Calculated properties

[r2SCAN+rVV10] fluorinated (-111)-oriented slab of monoclinic ZrO2 with 18.0 × 10¹⁴ fluorine atoms per cm², top Zr atom (originally bonded to 6 F; already out on the surface, 6.4 Å from its lattice site) carrying 2 NMe2 (the surface has 2 F fewer), rebuilt surface, 1.33 nm² simulation cell (remark: includes a rearrangement of the surface; the surface has many rebuilt forms, and lower ones may exist; the surface is metastable, as it has a lower form): Bader atomic charge of Zr = 2.52 e, total ligand charge from Bader analysis = -0.86 e, outward displacement of the Zr atom = -0.52 Å, shortest Zr–surface bond length = 2.18 Å, CN of Zr to the surface (remaining bonds, excluding ligands) = 4